Computed values

crystal; symmetry; system; theory; remark; result
tetragonal La2Ni3RuSi4; #115; -; GGA-PBEsol; -; "average DOS within approximately ±0.4 eV of the Fermi level 0.499 states/eV per atom; polycrystalline shear modulus in the Voigt-Reuss-Hill approximation 80.55 GPa; polycrystalline Young's modulus (Hill) 203.2 GPa; elastic tensor component C11 255.3 GPa; elastic tensor component C12 82.11 GPa; elastic tensor component C13 101.0 GPa"
A15 PdTi3; -; platinum replacing palladium (PtPd), substitution level 1/8; GGA-PBEsol; -; average DOS within approximately ±0.4 eV of the Fermi level 1.301 states/eV per atom
In5AlN2As4; P3m1; Si substituting for As (site 1 of 4), 1 in 12; HSE06 hybrid DFT; -; average DOS within approximately ±0.4 eV of the Fermi level 0.096 states/eV per atom
trigonal Cu2HfP2; #164; -; MS-PBEl; doubtful: it includes the strain energy of another functional's geometry; formation energy from the elements -0.6 eV atom⁻¹
tetragonal ordered PdIn0.75Al0.25; #123; neutral antisite palladium on the indium sublattice (PdIn) (next to 1 Al, 5 In and 8 Pd), 32-atom host supercell; HISS; -; average DOS within approximately ±0.4 eV of the Fermi level 0.265 states/eV per atom
trigonal BrCa2H3; #164; -; DFT-LDA; doubtful: it includes the strain energy of another functional's geometry; formation energy from the elements -1.2 eV atom⁻¹
chalcopyrite cadmium silicon diarsenide; -; scandium replacing cadmium (ScCd), substitution level 1/8; r2SCAN meta-GGA; -; "lattice parameter a 5.951 angstrom; c-axis lattice parameter 10.87 angstrom; ⟨d⟩ from the doped site to its 4 NNs 2.646 angstrom; ΔV_atom/V_atom 0.442 %"
Pb7Se4Te3; Cm; Cl substituting for Se (site 2 of 4), 1 in 12; GGA-PBEsol; doubtful; substitutional energy -0.2 eV
tetragonal AlIr2SrTa; #119; (1 0 0)-oriented surface, 6.3 Å thick layer; mTASK; -; average DOS within approximately ±0.2 eV of the Fermi level 0.540 states/eV per atom
tetragonal ordered In0.6Ga0.4As0.4Sb0.6; #119; -; SevenNet-0 (machine-learned potential); without LO-TO splitting; highest phonon wavenumber at q = 0 (without LO–TO splitting) 201 cm⁻¹
orthorhombic Nb5Sn; #65; -; r2SCAN meta-GGA; -; "lattice parameter a 4.624 angstrom; length of lattice vector b 13.79 angstrom; c-axis lattice parameter 3.484 angstrom; density 8.715 g/cc; mean nearest-neighbor separation 2.845 angstrom; shortest interatomic distance 2.827 angstrom"
cubic thorium monoselenide; #221; (1 1 0)-oriented surface, 10.2 Å thick layer; HSEsol; doubtful: it includes the strain energy of another functional's geometry; surface energy γ 1.2 J/m2
triclinic Sb2Se5Sn; #1; neutral vacancy on the selenium sublattice (VSe) (site 1 of 5), 32-atom host supercell; r²SCAN+D3(BJ); -; "avg. 1NN radial relaxation around the defect (+ outward, − inward) -0.007 angstrom; max. displacement of host atoms 0.390 angstrom"
CuGe2SrZn; -; (100)-oriented film, about 9 Å thick, orientation given in the ordered crystal's axes, with cadmium in place of the outermost zinc; GGA-PBEsol; -; work function φ 3.9 eV
trigonal BiCsGaH; #156; -; AM05; doubtful: it includes the strain energy of another functional's geometry; formation energy from the elements -0.3 eV atom⁻¹
triclinic AsIn4NP2; #1; iron replacing indium (FeIn) (site 3 of 4), substitution level 1/16; r2SCAN meta-GGA; -; substitutional energy 1.4 eV
Fe2PdAl2B2; Cmmm; neutral B vacancy, 35-atom cell, from the pure elements; HSE06 hybrid DFT; doubtful: it includes the strain energy of another functional's geometry; ΔEf 0.9 eV
tetragonal LiMnSb; #129; selenium replacing antimony (SeSb), substitution level 1/8; GGA-PBEsol; doubtful; "net μ_spin per cell 0.000 μB; largest local magnetic moment (spin contribution) 3.738 μB"
trigonal Al2Ir3Mn; #164; germanium replacing aluminum (GeAl), substitution level 1/12; SevenNet-0 (machine-learned potential); -; substitutional energy 1.3 eV
monoclinic BiS3Sc; #11; (1 0 0)-oriented surface, 18.3 Å thick layer; HSE06 hybrid DFT; -; E_vac − E_CBM 5.9 eV
rhombohedral ordered Ba0.125Ca0.375Sr0.5Cd; #160; -; r2SCAN meta-GGA; -; "density 4.280 g/cc; mean nearest-neighbor separation 3.128 angstrom; lattice parameter a 9.807 angstrom; c-axis lattice parameter 21.07 angstrom; average distance from Ba to its 7 nearest neighbors 3.669 angstrom; average distance from Ca to its 7 nearest neighbors 3.406 angstrom"
Mn2FeGe; F-43m; -; r2SCAN meta-GGA; doubtful; "polycrystalline shear modulus in the Voigt-Reuss-Hill approximation 30.56 GPa; polycrystalline Young's modulus (Hill) 85.42 GPa; elastic tensor component C11 139.8 GPa; elastic tensor component C12 138.6 GPa; elastic tensor component C44 98.84 GPa; Hill-averaged Poisson ratio 0.398"
Co3Ga2Al; P4/mmm; -; HSE06 hybrid DFT; -; average DOS within approximately ±0.4 eV of the Fermi level 0.329 states/eV per atom
Co3Pd; P4/mmm; -; PBEsol+DMFT; -; "largest persistent d-electron local moment in the paramagnet 1.427 μB; largest equal-time local magnetic moment of any d shell 1.819 μB"
monoclinic AsSc3Te; #11; -; PET-MAD-S 1.6 (machine-learned potential); -; atomic volume 23 Å3/atom
orthorhombic BaMgO2; #62; -; SevenNet-0 (machine-learned potential); -; bulk modulus K 77 GPa
trigonal HfPt2S3Se3; #156; -; GGA-PBEsol; -; "calculated largest energy gap near the Fermi level 0.211 eV; calculated HOMO-LUMO gap 0.211 eV"
tetragonal Pd2Rh5Ru; #139; neutral vacancy on the ruthenium sublattice (VRu), 32-atom supercell, elemental reference states; r2SCAN meta-GGA; -; ΔEf 1.7 eV
tetragonal MoNiP2Sr; #119; -; PET-OMat-S (machine-learned potential); -; atomic volume 19 Å3/atom
cubic ordered Si0.5Sn0.5; #199; -; r²SCAN+rVV10; -; calculated VBM–CBM gap 0.0 eV
hexagonal Al3CoHf3Ni2; #189; -; r2SCAN meta-GGA; -; bulk modulus K 158 GPa
triclinic Se8Sn3Zr; #2; chlorine replacing selenium (ClSe) (site 1 of 4), substitution level 1/16; HSE06 hybrid DFT; -; calculated HOMO-LUMO gap 0.000 eV